First-principles data

Within r2SCAN, Sc2Ta4C3P3 (space group C2/c) is found to have a partial DOS of Sc 3d states at E_F per eV and Sc atom of 0.29, a partial DOS of Ta 5d states at E_F per eV and Ta atom of 0.43, a partial DOS of C 2p states at E_F per eV and C atom of 0.076 and a partial DOS of P 3p states at E_F per eV and P atom of 0.13. BaCaIr2N2 (space group P-4m2) was studied in r2SCAN, where its ω_p equals 5.37 eV, its root-mean-square Fermi velocity equals 8.46 ×10⁵ m/s, its ρλ equals 14.9 ×10⁻¹⁶ Ω m², its smallest intraband plasma frequency equals 1.27 eV, its largest intraband plasma frequency equals 6.52 eV and its resistivity–mean free path product along the best axis equals 10.3 ×10⁻¹⁶ Ω m². Within r2SCAN, Nb4InSiC2 (space group P-6m2) is found to have a wavelength of the reflectance dip of 720 nm and a reflectance at the dip of 45 %. Within r2SCAN+rVV10, C5H12ClNO2 (space group P21) is found to have a number of electrons in occupied 2p states per C atom of 2.8, a DOS-weighted average of E − E_VBM over occupied C 2p states of -3.88 eV, a number of electrons in occupied 1s states per H atom of 0.6, a DOS-weighted average of E − E_VBM over occupied H 1s states of -4.76 eV, a number of electrons in occupied 2p states per O atom of 4.6 and a DOS-weighted average of E − E_VBM over occupied O 2p states of -3.37 eV. C8H8Br2F2 (space group P21/c) was studied in r2SCAN + spin-orbit coupling, where its spin-splitting energy ΔE (VB) equals 0.00 meV, its valence-band spin-splitting coefficient α equals 0.00 eV Å, its spin-orbit-induced spin splitting in the conduction band equals 0.00 meV and its linear spin-splitting coefficient of the conduction band equals 0.00 eV Å. Within r2SCAN+rVV10, PdInTiTe3 (space group P21/m) is found to have a number of electrons in occupied 4d states per Pd atom of 9.3, a centre of gravity of the occupied Pd 4d states with respect to the Fermi energy of -2.95 eV, a number of electrons in occupied 5s states per In atom of 1.7, a centre of gravity of the occupied In 5s states with respect to the Fermi energy of -3.76 eV, a number of electrons in occupied 5p states per In atom of 1.3 and a number of electrons in occupied 3d states per Ti atom of 2.8. Within r2SCAN, NbCoNi2 (space group Amm2) is found to have a maximum sphere-projected spin moment of 0.93 μB, a splitting between spin-up and spin-down bands averaged over the top 1 eV of filled states of 0.065 eV, a splitting between spin-up and spin-down bands averaged over the bottom 1 eV of empty states of 0.056 eV and an energy of the lowest competing magnetic order relative to the lowest altermagnetic order of -7.1 meV per magnetic atom. The 121Sb Mössbauer spectrum of La2YSb3 (space group Immm) was studied in r2SCAN+rVV10, where its mean IS (vs. InSb) equals 1.17 mm/s.